DFT results

- amorphous SiO2 with 4.1 OH per 100 Å² of surface, reaction [C2H2O2]H* + RuO4 → [C2H2O2]ORuO2(OH)* at a full inhibitor layer of acetic acid (bound by AcOH + OH* → C2H3O2* + H2O; 3.4 per nm²), 1.45 nm² periodic slab model: r2SCAN+rVV10 (remark: one patch of a glass that a learned potential made; the slab has a lower form) atoms-in-molecules (AIM) charge of the reacting C atom at the transition state -0.09 e, atoms-in-molecules (AIM) charge of the reacting H atom at the transition state 0.46 e
- bare Ru(0001), reaction Ru(tmm)(CO)3 → Ru(tmm)(CO)2* + CO* (Ru(tmm)(CO)3 = tricarbonyl(trimethylenemethane)ruthenium) at a full inhibitor layer of acetylacetone (enol) (bound by Hacac → C5H7O2* + ½ H2; 2.5 per nm²), less one molecule per cell,, 1.57 nm² cell: r2SCAN+rVV10 atoms-in-molecules (AIM) charge of the reacting C atom at the transition state 0.54 e
- clean copper (111) surface, reaction SiMe3(NEt2) → C7H18NSi* + H* (by C-H scission; SiMe3(NEt2) = (diethylamino)trimethylsilane), 0.88 nm² periodic slab model: r2SCAN+rVV10 atoms-in-molecules (AIM) charge of the reacting C atom at the transition state 0.57 e, atoms-in-molecules (AIM) charge of the reacting H atom at the transition state -0.26 e
- clean molybdenum (110) surface, reaction PhNMe2 → C8H10N* + H* (by C-H scission; PhNMe2 = N,N-dimethylaniline), 1.12 nm² periodic slab model: r2SCAN+rVV10 atoms-in-molecules (AIM) charge of the reacting C atom at the transition state 0.18 e, atoms-in-molecules (AIM) charge of the reacting H atom at the transition state -0.21 e
- clean tungsten (110) surface, reaction Hf(OiPr)4 → C12H27HfO4* + H* (by C-H scission; Hf(OiPr)4 = tetraisopropoxohafnium) at a full inhibitor layer of bis(dimethylamino)dimethylsilane (bound by SiMe2(NMe2)2 → SiC4H12N* + C2H6N*; 1.3 per nm²), 1.48 nm² periodic slab model: r2SCAN+rVV10 (remark: an unconfirmed saddle; the inhibitors move aside, over an unknown barrier) atoms-in-molecules (AIM) charge of the reacting C atom at the transition state -0.25 e, atoms-in-molecules (AIM) charge of the reacting H atom at the transition state -0.15 e